## PtNiSi2 (space group Pmn21), (100) surface, 7.0 Å film
revPBE results
density of states within about 0.2 eV of the Fermi energy: 0.425 states/eV per atom

## HfSnSe3Te (space group Cm), sheet, 2 layers
WC results
density of states within about 0.2 eV of the Fermi energy: 0.217 states/eV per atom

## ordered Hf$_{0.5}$Zr$_{0.5}$N (space group No. 123), (1 1 0) facet, d$_{slab}$ = 4.5 Å
DFT (PBEsol) results
density of states within about 0.2 eV of the Fermi energy: 0.462 states/eV per atom

## ScNbGa$_2$, slab model of the (110) surface, thickness ~8 Å, Ti replacing the outermost Nb atoms
DFT (PBEsol) results
density of states within about 0.2 eV of the Fermi energy: 0.932 states/eV per atom

## rock-salt YBi (space group No. 225), (0 0 1) facet, d$_{slab}$ = 12.7 Å
r²SCAN+rVV10 results
density of states within about 0.2 eV of the Fermi energy: 0.087 states/eV per atom

## TiAg (space group No. 129)
optB86b-vdW results
density of states within about 0.2 eV of the Fermi energy: 0.474 states/eV per atom

## bcc Fe (space group No. 229), (0 0 1) facet, d$_{slab}$ = 9.9 Å
DFT (PBEsol) results
density of states within about 0.2 eV of the Fermi energy: 1.152 states/eV per atom
spin polarization near the Fermi level: -13.42 %
highest spin magnetic moment among all atomic sites: 2.880 μB

## NbSiAs (space group P4/nmm), (100) surface, 8.7 Å film
DFT (PBE) results
density of states within about 0.2 eV of the Fermi energy: 0.490 states/eV per atom

## NiAs-type MoN (space group No. 194), (10$\bar{1}$0) facet, d$_{slab}$ = 10.0 Å
optB88-vdW results
density of states within about 0.2 eV of the Fermi energy: 0.746 states/eV per atom

## MnCoAl2, (110) film, about 8 Å thick, with Sn for the outermost Al
DFT (PBEsol) results
density of states within about 0.2 eV of the Fermi energy: 0.726 states/eV per atom
spin polarization near the Fermi level: 4.11 %
highest spin magnetic moment among all atomic sites: 2.392 μB

## PdNiGeSi, slab model of the (010) surface, thickness ≈ 12 Å, indices referred to the ordered cell, Pt substituted for the outermost Ge
r2SCAN meta-GGA results
density of states within about 0.2 eV of the Fermi energy: 0.468 states/eV per atom

## ordered Ti$_{0.5}$Zr$_{0.5}$C (space group No. 123)
PW91 results
density of states within about 0.2 eV of the Fermi energy: 0.155 states/eV per atom
⟨v$_F$⟩: 4.830 10⁵ m/s

## TaSnSe4 (space group P2/m)
vdW-DF-C09 results
density of states within about 0.2 eV of the Fermi energy: 0.447 states/eV per atom

## RuWN$_2$ (space group No. 156), (11$\bar{2}$0) facet, d$_{slab}$ = 4.2 Å
DFT-LDA results
density of states within about 0.2 eV of the Fermi energy: 0.478 states/eV per atom

## WMoReS$_6$ (space group No. 8), atomically thin sheet, thickness 1 layer
rev-vdW-DF2 results
density of states within about 0.2 eV of the Fermi energy: 0.532 states/eV per atom

## MoP (space group No. 187), (11$\bar{2}$0) facet, d$_{slab}$ = 4.9 Å
optB86b-vdW results
remark: doubtful
density of states within about 0.2 eV of the Fermi energy: 0.390 states/eV per atom